Crystal; Symmetry; Case; Theory; Remark; Substitution energy [eV]
Mo1 Se4 Ta1; P-6m2; S substitutional on Se (S_Se) (next to 3 Mo), site fraction 1/16; PBE+D3(BJ); -; -0.40
Si2CGe; P3m1; P substituting for Ge, 1 in 9; r2SCAN; -; -0.73
WMoS4; P-6m2; Sb substituting for S (next to 3 W), 1 in 16; r²SCAN+rVV10; -; 3.02
Al3 As4 Ga3 P2; P3m1; Sn substitutional on Al (Sn_Al) (next to 1 As and 3 P), site fraction 1/9; PBE; doubtful: it includes the strain energy of another functional's geometry; 1.60
As2 B1 Ga1; R3m; Si substitutional on Ga (Si_Ga), site fraction 1/7; LDA; doubtful: it includes the strain energy of another functional's geometry; 0.86
In1 N3 Sc2; Immm; Al substitutional on Sc (Al_Sc), site fraction 1/10; PBEsol; -; 2.15
Hf3Nb5N8; Pmm2; As substituting for N (site 2 of 4), 1 in 16; PBE; doubtful: it includes the strain energy of another functional's geometry; 5.37
Ge1 Mg1 N2; R-3m; S substitutional on N (S_N), site fraction 1/14; PBE+D3(BJ); doubtful: it includes the strain energy of another functional's geometry; 2.61